Task: estimate the vdW-DF2 result for 1,3-dimethylimidazol-2-ylidene adsorbed on bare Co(0001) (molecular adsorbate, areal density 1.19 nm⁻²).
Answer: shortest interfacial C-Co bond, adsorbate C to substrate Co 2.02 Å